Formula	Space group	Case	Functional	Remark	Substitution energy E_sub [eV]
inverse spinel cadmium orthostannate	Imma, orthorhombic	P substitutional on O (next to 3 Cd and 1 Sn), substituted fraction x = 1/16	SevenNet-0 (machine-learned potential)	-	4.09
Li2NbBiO6	R3	W substituting for Bi, 1 in 4	PBE	doubtful: it includes the strain energy of another functional's geometry	-5.94
monoclinic Ni3 Pt1 Si4	Pm, monoclinic	Co substitutional on Ni (site 2 of 3), substituted fraction x = 1/12	SevenNet-l3i5 (machine-learned potential)	-	-0.13
Be5Fe2Al4	C2/m	Zn substituting for Be (site 3 of 3), 1 in 15	PBE	-	0.75
monoclinic Bi3 N8 V3	Pm, monoclinic	Hf substitutional on vanadium (site 3 of 3), substituted fraction x = 1/6	PBE	doubtful	-0.44
orthorhombic Mg2 O3 Zn1	Immm, orthorhombic	Cl substitutional on O (site 1 of 2), substituted fraction x = 1/15	PBEsol	-	5.39
trigonal ordered HfSe1.5Te0.5	P3m1, trigonal	S substitutional on Se (site 1 of 3), substituted fraction x = 1/12	rev-vdW-DF2	-	-0.46
K2PtC2	P-3m1	P substituting for C, 1 in 12	PBEsol	-	0.70